a mean-field microkinetic model on rev-vdW-DF2 (worse than guessing on published processes) gives the thermal Ir ALD process (precursor: Ir(CH2CHCHCH2)(C5H5), reactant: O2, substrate: Ir(100)) (doses: 10 Pa for 2 s then 100 Pa for 10 s, with 5 s purges) (remark: this model missed its lab check; depends on steps whose barriers are unknown; the model has no sink for the precursor's carbon, so any that stays limits growth; etching; that may be false, as this functional puts deposition too far uphill; the outcome rests on a by-product's vapour pressure, which is very unsure; etching may be this functional's error) a net Ir growth per cycle (400 °C) of -4.8 atoms/nm².